Formula & System & Theory & Remark & Isotropic Y-89 hyperfine coupling constant of the atom with the largest spin density, charge state -1 [MHz] \\
\hline
O-vacancy defect near the interface of an amorphous Y₂O₃ film on amorphous SiO₂ & 2.7 Å from interface 1 in a-Y₂O₃, coordinated by 4 Y & HSE06 hybrid DFT & one site in one model; this method missed its lab check & -63.9 \\